Relaxed structures from a DFT study of N on S's site next to Ti on Mo's site in MoS2 (P63/mmc); 2H polytype, at the measured lattice

They can include metastable forms, forms that only their symmetry keeps from distorting, and reference structures, such as a clean host or a free molecule. Many lattices were held, and may come from another functional. Learned potentials proposed many of the starting structures, and made any amorphous part.

A supercell with the defect (39 Mo, 1 N, 79 S and 1 Ti atoms, charge -1), relaxed in r2SCAN:
120
Lattice="12.676 0 0 1.5845 -2.7444 -12.324 1.5845 13.7222 0" pbc="T T T"
S 6.293 -1.834 -10.79
S 9.484 -1.838 -10.812
S 12.685 -1.84 -10.788
S 4.707 0.87 -10.793
S 7.909 0.908 -10.812
S 11.103 0.911 -10.815
S 14.282 0.925 -10.787
S 3.172 3.701 -10.819
S 6.325 3.655 -10.813
S 9.502 3.656 -10.817
S 12.677 3.687 -10.815
S 4.755 6.438 -10.813
S 7.915 6.407 -10.813
S 11.08 6.409 -10.817
S 14.265 6.442 -10.815
S 9.492 9.145 -10.813
S 12.652 9.141 -10.817
S 3.192 9.228 -10.794
S 6.323 9.189 -10.789
N 3.169 -1.823 -10.162
Mo 7.91 -0.917 -9.256
Mo 11.075 -0.926 -9.267
Mo 6.319 1.818 -9.261
Mo 9.508 1.824 -9.266
Mo 3.171 1.879 -9.263
Mo 12.682 1.858 -9.267
Mo 4.752 4.603 -9.263
Mo 7.916 4.572 -9.264
Mo 11.083 4.584 -9.264
Mo 14.262 4.61 -9.265
Mo 6.339 7.329 -9.254
Mo 9.5 7.319 -9.258
Mo 12.663 7.324 -9.262
Mo 3.175 7.361 -9.259
Mo 11.074 10.054 -9.259
Mo 14.23 10.052 -9.261
Mo 4.69 -0.979 -9.209
Ti 1.66 -0.95 -9.25
Mo 7.926 10.06 -9.242
Mo 4.783 10.16 -9.209
S 1.593 0.95 -7.729
S 4.733 0.913 -7.713
S 7.916 0.916 -7.712
S 11.105 0.911 -7.721
S 3.17 3.704 -7.707
S 6.328 3.658 -7.715
S 9.503 3.655 -7.713
S 12.676 3.685 -7.716
S 4.751 6.43 -7.706
S 7.918 6.398 -7.706
S 11.083 6.404 -7.705
S 14.263 6.436 -7.711
S 6.345 9.147 -7.69
S 9.505 9.139 -7.693
S 12.653 9.14 -7.702
S 3.168 9.185 -7.709
S 7.927 11.893 -7.692
S 11.078 11.889 -7.712
S 14.243 11.883 -7.727
S 4.783 11.884 -7.508
S 1.584 -0.913 -4.633
S 4.757 -0.911 -4.628
S 7.923 -0.913 -4.633
S 11.094 -0.914 -4.635
S 3.171 1.831 -4.636
S 6.337 1.83 -4.634
S 9.509 1.829 -4.635
S 12.678 1.83 -4.638
S 1.586 4.574 -4.635
S 4.754 4.575 -4.634
S 7.923 4.574 -4.636
S 11.093 4.574 -4.636
S 3.17 7.322 -4.634
S 6.338 7.321 -4.634
S 9.508 7.32 -4.636
S 12.678 7.32 -4.635
S 4.754 10.062 -4.629
S 7.922 10.067 -4.633
S 11.093 10.066 -4.635
S 14.262 10.066 -4.634
Mo 1.585 0.918 -3.082
Mo 4.753 0.918 -3.074
Mo 7.923 0.917 -3.079
Mo 11.094 0.916 -3.08
Mo 3.169 3.66 -3.078
Mo 6.338 3.66 -3.08
Mo 9.509 3.66 -3.08
Mo 12.678 3.659 -3.08
Mo 1.585 6.404 -3.08
Mo 4.754 6.405 -3.08
Mo 7.923 6.404 -3.081
Mo 11.092 6.404 -3.082
Mo 6.338 9.15 -3.077
Mo 9.508 9.15 -3.08
Mo 3.169 9.15 -3.075
Mo 12.677 9.15 -3.079
Mo 4.754 11.896 -3.078
Mo 7.923 11.895 -3.074
Mo 11.093 11.896 -3.078
Mo 14.262 11.896 -3.076
S 3.164 1.83 -1.521
S 6.339 1.832 -1.523
S 9.51 1.831 -1.524
S 12.68 1.83 -1.523
S 1.584 4.574 -1.523
S 4.753 4.575 -1.524
S 7.924 4.575 -1.526
S 11.094 4.575 -1.525
S 3.169 7.319 -1.524
S 6.339 7.318 -1.525
S 9.508 7.318 -1.527
S 12.676 7.319 -1.526
S 1.584 10.067 -1.523
S 4.754 10.067 -1.522
S 7.924 10.064 -1.523
S 11.092 10.064 -1.525
S 3.17 12.815 -1.521
S 6.336 12.811 -1.519
S 9.509 12.811 -1.522
S 12.677 12.811 -1.522
